| Compound | Functional | Least positive Hirshfeld charge on one CH group [e] | Most positive Hirshfeld charge on one CH group [e] | Hirshfeld charge on each C atom that bears no H [e] | Hirshfeld charge on the NH group [e] | Least positive Hirshfeld charge on one N atom that bears no H [e] | Most positive Hirshfeld charge on one N atom that bears no H [e] |
|---|---|---|---|---|---|---|---|
| gaseous benzotriazole | ωB97X-D3(BJ) | 0.00 | 0.04 | 0.03 | 0.13 | -0.15 | -0.07 |